Simulation summary

Within PET-OMat-S (machine-learned potential), cubic TbFe4Au (space group F-43m) is found to have a G_Hill of 57.98 GPa, an E_Hill of 149.3 GPa, an elastic stiffness coefficient c11 of 185.1 GPa, an elastic stiffness coefficient c12 of 82.79 GPa, an elastic stiffness coefficient c44 of 63.05 GPa and a polycrystalline Poisson's ratio ν (Hill average) of 0.287.

Within DFT-HSE06, trigonal Ni2AuTe6 (space group P-31m) is found to have a theoretical bandgap energy of 0.00 eV.

MnCd7SeTe7 (space group Pmm2) was studied in DFT-PBEsol, where its cell volume per atom equals 32.8 A^3/atom.

rhombohedral Y2ScMo9 (space group R-3m) was studied in DFT-PBEsol, where its DOS near EF (about ±0.4 eV) equals 0.909 states/eV per atom.